Calculated properties

InKSe2 (space group No. 115)
functional: optB88-vdW
E_form: -0.81 eV per atom

Cd2ClP (space group No. 156)
functional: PET-OMat-S (machine-learned potential)
E_form: -0.45 eV per atom

AgAlCl4 (space group No. 112)
functional: PBE
E_form: -1.27 eV per atom

As3Ga2In4N3 (space group No. 8)
functional: revTPSS
remark: doubtful: it includes the strain energy of another functional's geometry
E_form: 0.05 eV per atom

HfN2Zr (space group No. 123)
functional: PBEsol
E_form: -1.91 eV per atom

CGeSn4 (space group No. 156)
functional: LAK
E_form: 0.58 eV per atom

Al3Ba2EuGa2 (space group No. 194)
functional: PBE+U
E_form: -0.33 eV per atom

Br5GeIRb2Sn (space group No. 47)
functional: PBE
remark: doubtful: it includes the strain energy of another functional's geometry
E_form: -1.16 eV per atom

O6Pb2TiZr (space group No. 107)
functional: WC
remark: doubtful: it includes the strain energy of another functional's geometry
E_form: -2.45 eV per atom

Br6GeK2 (space group No. 128)
functional: PET-OMat-S (machine-learned potential)
E_form: -1.21 eV per atom

C4GeSi5 (space group No. 156)
functional: MACE-MPA-0 (machine-learned potential)
E_form: -0.05 eV per atom

Mn2SSe (space group No. 187)
functional: LAK
remark: doubtful: it includes the strain energy of another functional's geometry
E_form: -0.87 eV per atom

C5Si2Sn (space group No. 8)
functional: PBEsol
remark: doubtful: it includes the strain energy of another functional's geometry
E_form: 0.60 eV per atom

Hf2ZrSiO8 (space group Pmm2)
functional: vdW-DF2
remark: doubtful: it includes the strain energy of another functional's geometry
E_form: -3.27 eV per atom

AgIn2LiS4 (space group No. 82)
functional: PET-OMat-S (machine-learned potential)
E_form: -0.70 eV per atom

AsIn2Sb (space group No. 8)
functional: PET-OMat-S (machine-learned potential)
E_form: 0.00 eV per atom